| compound | theory | remark | result |
|---|---|---|---|
| O2 on a monolayer of Re on Os(0001) at -4% strain, with oxygen at 1/2 ML | PET-MAD (a learned potential, free layers: 2, layers: 4) | - | O2 dissociation barrier 0.00 eV; O2 dissociative adsorption energy -7.41 eV |
| GeH(NH$_2$) insertion step at the H$_3$Si–SiH$_3$ bond | CCSD(T) at the basis limit | - | insertion barrier 68.61 kJ/mol; reaction energy -92.69 kJ/mol; singlet-triplet gap of the attacker 192.41 kJ/mol |
| the insertion of SiF2 into H3CH2Si-Cl | OrbMol (a learned potential, on PBE0 structures) | - | binding energy of the complex 17.23 kJ/mol; insertion barrier 65.55 kJ/mol; reaction energy -117.84 kJ/mol |
| oxygen on Sc(0001) | r2SCAN (our DFT code, four layers) | - | O adsorption energy at 1/4 ML -6.84 eV; change in work function at 1/4 ML -0.037 eV |
| Si diffusion hop via Si¹⁺-Si¹⁺-O in Si(111)/SiO$_2$ interface model A (entry 16, d(Si-Si) = 2.30 Å, ∠Si-O-Si = 135°) | PET-MAD (a learned potential) | - | formation energy relative to the atom in crystalline Si 3.53 eV; migration barrier 0.165 eV |
| indium interstitial at site 1 (2 Ti, 5 Ge and 3 Si neighbours) in an amorphous Ti$_{0.50}$(Si,Ge)0.50 contact layer on Si$_{0.5}$Ge$_{0.5}$ (sample 13) | PET-MAD (a learned potential, unrelaxed) | - | segregation energy from the bulk 1.58 eV |
| phosphorus dopant replacing silicon at site 1 of atomic plane 5 (coordinated by 4 Si) at the interface between silicon and amorphous Ti$_{0.50}$Si$_{0.50}$, sample 3 | a tunnelling model on r2SCAN (VASP, relaxed, k points: 4) | - | log10 of the contact resistivity in Ω cm² -9.55 |
| phosphorus interstitial at site 1 (1 Ti, 2 Ge and 4 Si neighbours) in an amorphous Ti$_{0.50}$(Si,Ge)0.50 contact layer on Si$_{0.5}$Ge$_{0.5}$ (sample 14) | r2SCAN (VASP, relaxed) | - | segregation energy from the bulk 1.02 eV; shift of the electron barrier 0.0189 eV; volume added by the dopant 11.6 Å³ |
| O adsorbed on monolayer Ni on Cu/Co(0001) under +3.6% strain | r2SCAN (our DFT code) | may be unconverged | change in work function at 1/4 ML 0.71 eV |
| gallium dopant replacing silicon at site 1 of atomic plane 5 (coordinated by 4 Si) at the interface between silicon and amorphous Ti$_{0.50}$Si$_{0.50}$, sample 3 | PET-MAD (a learned potential, unrelaxed) | - | segregation energy from the bulk -0.104 eV |
| chemisorbed O on 1 ML of Mo on Ir-covered Pt(111) | PET-MAD (a learned potential) | - | O adsorption energy at 1/4 ML -5.61 eV; O adsorption energy from 1/4 to 1/2 ML -5.36 eV; O adsorption energy from 1/2 to 1 ML -4.81 eV; upright O vibration at 1/4 ML 516 cm⁻¹ |
| P for Si in plane 3 (site 1, with 4 Si as neighbours) at a contact of amorphous Co0.50Si0.50 on Si, sample 3 | HSE06 (our DFT code, unrelaxed) | - | segregation energy from the bulk -0.631 eV; shift of the electron barrier -0.943 eV |
| (10$\bar{1}$1) GB in ruthenium decorated with C in void 1, in a supercell 2 times the size of the base cell | r2SCAN | - | segregation energy per defect -0.609 eV; boundary energy 0.201 J/m²; excess volume 0.255 Å; specific resistance 0.5519 fΩ m² |
| B for Si in plane 1 (site 2, with 1 Ti and 4 Si as neighbours) at a contact of amorphous Ti0.33Si0.67 on Si, sample 3 | r2SCAN | - | volume added by the dopant -18.5 Å³; energy left once the dopant is taken out 0.0011 eV; volume change left once the dopant is taken out, in size 0.078 Å³ |
| Σ3(111) GB in Cu with a vacancy at the large-volume site and O substituting for Cu at the small-volume site, in a 3× supercell | PET-MAD (a learned potential) | - | segregation energy per defect -0.143 eV; boundary energy 0.891 J/m²; excess volume 1.44 Å |
| S-decorated (11$\bar{2}$2) grain boundary of Ru (interstitial site no. 2) | PET-MAD (a learned potential) | - | segregation energy per defect 0.747 eV; boundary energy 1.04 J/m²; excess volume 0.876 Å |
| C diffusion jump across site 4 along the 129° Si3+–O–Si4+ linkage in model A of the (110) Si/SiO$_2$ interface at a strain of -0.1% | PET-MAD (a learned potential) | - | formation energy relative to the atom in crystalline Si 4.35 eV; migration barrier 1.84 eV |
| single As hop via Si⁰-Si²⁺-O (Si(001)/SiO$_2$ interface, model A, entry no. 32, r(Si-Si) = 2.36 Å, θ(Si-O-Si) = 142°, strain ε = -1.2%) | HSE06 (VASP, on relaxed structures) | - | formation energy relative to the atom in crystalline Si 2.95 eV; energy change in the hop 0.00830 eV |
| the insertion of Ga(CH3) into H3Si-SiH3 | MP2 (Psi4) | - | insertion barrier 90.39 kJ/mol; reaction energy -85.62 kJ/mol; singlet-triplet gap of the attacker 218.31 kJ/mol |
| oxygen adsorbed on Os(0001) strained by +10% | r2SCAN (our DFT code) | - | O adsorption energy at 1/4 ML -3.43 eV; upright O vibration at 1/4 ML 373 cm⁻¹ |
| O2 on a monolayer of Re on Ru(0001) at -2.95% strain, with oxygen at 3/4 ML | BEEF-vdW (Quantum ESPRESSO) | - | O2 dissociation barrier 0.52 eV; O2 dissociative adsorption energy -4.99 eV |
| Si hopping along O-Sn(for Si⁴⁺)-O at a Si(110)/SiO2 interface, model B (around 9: Si-O-Si 130° and 122°) | HSE06 | - | formation energy relative to the atom in crystalline Si 2.67 eV; energy change in the hop -2.32 eV |
| a Σ5(310) grain boundary in Ir with Cl in hole 1 | PET-MAD (a learned potential) | - | segregation energy per defect -1.03 eV; excess volume 1.24 Å |
| sample 2 of the Ge/amorphous Ti$_{0.50}$Ge$_{0.50}$ junction with Ge replaced by P at site 7 of the film (neighbour shell of 4 Ti and 1 Ge) | PET-MAD (a learned potential, unrelaxed) | - | segregation energy from the bulk -1.21 eV |
| B-doped W Σ5(310) GB (interstitial site 1) | r2SCAN (our DFT code, on a learned potential's structure, mesh ang: 32) | - | segregation energy per defect -4.51 eV; boundary energy -2.12 J/m² |
| oxygen adsorbed on Ni(111) strained by +4% | RPA (VASP) | - | O adsorption energy at 1/4 ML -2.37 eV; O adsorption energy from 1/4 to 1/2 ML -1.57 eV |
| O$_{ads}$ on Re(0001) (O$_2$ dose 1000 L, dosing temperature 450 K) | kinetic Monte Carlo on the mean of r2SCAN and BEEF-vdW | a saddle wasn't confirmed | oxygen coverage 0.74 ML |
| O–Si⁴⁺–O hop of Ge in a-SiO$_2$ (structural model E, strain ε = +1.5%, around 32, θ(Si–O–Si) = 120° and 133°) | PET-MAD (a learned potential) | - | energy change in the hop 0.383 eV; migration barrier 1.08 eV |
| atomic oxygen on the Li monolayer supported on Au(111) at a strain of +2.5% | PET-MAD (a learned potential) | - | O adsorption energy at 1/4 ML -4.52 eV; O adsorption energy from 1/4 to 1/2 ML -3.24 eV; O adsorption energy from 1/2 to 1 ML -2.01 eV; upright O vibration at 1/4 ML 292 cm⁻¹ |
| Σ9(114) boundary in copper with carbon segregated to interstitial site 1 | LDA (VASP, on a learned potential's structure) | - | segregation energy per defect -0.338 eV; boundary energy 0.608 J/m² |
| Σ5(310) boundary in a bicrystal of rhodium | LDA (SIESTA, unrelaxed, basis: double-ζ polarised) | - | specific resistance 0.5377 fΩ m² |
| indium dopant replacing silicon at site 4 of atomic plane 2 (coordinated by 4 Si) at the interface between silicon and amorphous Ti$_{0.50}$Si$_{0.50}$, sample 21 | PET-MAD (a learned potential, unrelaxed) | - | segregation energy from the bulk -0.433 eV |